Calculated properties

Task: estimate the GGA-PBEsol result for P substituting for C (site 2 of 2) in Si7C (space group Cm) (1 in 4) (remark: doubtful: it relaxed to a cell whose proportions differ from the given one's by over 8%).
Answer: density of states within about 0.4 eV of the Fermi level 0.115 states/eV per atom

Task: estimate the AM05 result for HfLi4Hg (space group C2/m).
Answer: formation energy 0.06 eV/atom

Task: estimate the r²SCAN+rVV10 result for Br substituting for Te (next to 3 Mo) in WMoTe4 (space group P-6m2) (1 in 16).
Answer: lattice constant a 3.525 Å, lattice constant c 14.25 Å, mean distance from the doped site to its 3 nearest neighbours 2.616 Å and change in volume per atom -0.968 %

Task: estimate the r²SCAN+D3(BJ) result for a freestanding sheet of BiSbSe2Te (space group R3m, no. 160) (layer count 2).
Answer: electron affinity 4.70 eV

Q: What does MACE-MPA-0 (machine-learned potential) give for Ba2CoO6U (space group Fm-3m, no. 225)?
A: The longitudinal speed of sound in a polycrystal is 4.107 km/s, the transverse speed of sound in a polycrystal is 1.609 km/s and the elastic Debye temperature is 219.0 K.

Q: What does rVV10 give for P substituting for Se in PdSiS2Se (space group C2/m) (1 in 6)?
A: The net spin moment of the cell is 1 μB and the largest spin moment on one atom is 0.275 μB.

Q: What does GGA-PBEsol give for a (100)-oriented surface of BaGeNi (space group Pnma, no. 62) (5.9 Å slab)?
A: The surface energy is 0.61 J/m2.

Q: What does DFT-LDA give for the (11-20) surface of BiInO3 (space group R3c) (11.7 Å film)?
A: The ionization energy is 6.46 eV.

Task: estimate the GGA-PBEsol result for a (001)-oriented surface of AgBaBiS3 (space group P21/m, no. 11) (8.8 Å slab).
Answer: surface energy 0.38 J/m2

Q: What does TM give for Al2Cu4In2La3 (space group Fmm2, no. 42) (remark: doubtful: it includes the strain energy of another functional's geometry)?
A: The energy of mixing from La3Cu4Al4 and La3Cu4In4 in the I-43m structure is 5.239 meV/atom.

Task: estimate the HSE12s result for a Ti_Nb center (next to 3 C and 3 N) in CN4Nb2Zr3 (space group Cm, no. 8) (sublattice concentration 1/6).
Answer: density of states within about 0.4 eV of the Fermi level 0.295 states/eV per atom

Task: estimate the HSE result for a film with its surfaces parallel to the (0001) planes of AgAu8Zn6 (with a thickness of about 11 Å, orientation given in the ordered crystal's own axes) (remark: doubtful: the k-mesh, or the interpolation on it, may be too coarse).
Answer: work function 4.59 eV